Calculated properties

Q: What does r²SCAN with HSE06 band edges give for the point defect Pm_Zn in tetragonal Ga₂ZnSiAs₄ (space group I4̄2m)?
A: The number of unpaired non-4f electrons (q = +1) is 0.00 and the number of unpaired non-4f electrons (q = 0) is 1.

Task: estimate the r²SCAN with HSE06 band edges result for Dy vacancy in DyNiBi (space group F-43m) (remark: further charges may be stable).
Answer: number of unpaired non-4f electrons (q = -2) 1 and number of unpaired non-4f electrons (q = -3) 0.00

Q: What does r²SCAN+rVV10 with HSE06 band edges give for the point defect Vac_Tb in rhombohedral TbKS₂ (space group R3̄m) (remark: further charges may be stable)?
A: The number of unpaired non-4f electrons (q = +3) is 0.00, the number of unpaired non-4f electrons (q = +1) is 0.00, the number of unpaired non-4f electrons (q = -2) is 1 and the number of unpaired non-4f electrons (q = -3) is 0.00.

Task: estimate the r²SCAN+rVV10 with HSE06 band edges result for the point defect Pr_Ga in tetragonal Ga₂TeSe₂ (space group I4₁md).
Answer: number of unpaired non-4f electrons (q = +2) 0.00, number of unpaired non-4f electrons (q = +1) 1, number of unpaired non-4f electrons (q = 0) 0.00 and number of unpaired non-4f electrons (q = -2) 0.00

Q: What does r²SCAN with HSE06 band edges give for Mg substituting for Sm in Sm(IO3)3 (space group P2_1/c) (remark: further charges may be stable)?
A: The number of unpaired non-4f electrons (q = +3) is 0.00, the number of unpaired non-4f electrons (q = 0) is 1 and the number of unpaired non-4f electrons (q = -1) is 0.00.

Task: estimate the r²SCAN with HSE06 band edges result for the point defect Nd_Ba in tetragonal MgBaAsF (space group P4/nmm) (remark: further charges may be stable).
Answer: number of unpaired non-4f electrons (q = +1) 0.00 and number of unpaired non-4f electrons (q = 0) 1

Task: estimate the r²SCAN+rVV10 with HSE06 band edges result for the point defect Dy_Tl in rhombohedral DyTlSe₂ (space group R3̄m) (remark: further charges may be stable).
Answer: number of unpaired non-4f electrons (q = +2) 0.00, number of unpaired non-4f electrons (q = +1) 1 and number of unpaired non-4f electrons (q = 0) 0.00

Task: estimate the r²SCAN with HSE06 band edges result for the point defect Tm_In in corundum-type In₂S₃.
Answer: number of unpaired non-4f electrons (q = +3) 1, number of unpaired non-4f electrons (q = +2) 0.00 and number of unpaired non-4f electrons (q = 0) 0.00